Computed values

Experiment gives SrGeO3 (triclinic, P-1) a density of 4.47 g/cm³ (direct density measurement). DFT-r2SCAN predicts that cubic SrGeO₃ has a density of 6.29 g/cm³, an energy above competing phases of 84 meV/atom and a cohesive energy of 5.28 eV/atom.

DFT-PBEsol gives Ba2HfNbO6 (space group Fm-3m) a density of 7.66 g/cm³, an energy above competing phases of 29 meV/atom and a states at Fermi level of 0.22 per eV per atom.

r²SCAN+D4 predicts that LuIr₃Te₂ (space group P-3m1) has a density of 13.66 g/cm³, an energy above competing phases of 683 meV/atom and a states at Fermi level of 0.60 per eV per atom.

DFT-PBEsol gives Pa₄TiMo (space group P6/mmm) a density of 14.61 g/cm³, an energy above competing phases of 48 meV/atom and a states at Fermi level of 0.99 per eV per atom.

DFT-r2SCAN gives LiNbCoIn (space group F-43m) a density of 7.90 g/cm³ and an energy above competing phases of 117 meV/atom.

DFT-r2SCAN predicts that Y5Ga2Pb13 (space group P4/mmm) has a density of 9.90 g/cm³, an energy above competing phases of 43 meV/atom, a cohesive energy of 3.52 eV/atom and a states at Fermi level of 0.56 per eV per atom.

Measurements on Sn2S3 (Pnma) find a density of 4.87 g/cm³ (ottemannite, synthetic). r²SCAN+rVV10 predicts that ottemannite Sn₂S₃ has a density of 4.67 g/cm³, an energy above competing phases of -1 meV/atom and a cohesive energy of 3.75 eV/atom.

r²SCAN+D4 predicts that GaSiS (space group R-3m) has a density of 3.37 g/cm³ and an energy above competing phases of 25 meV/atom.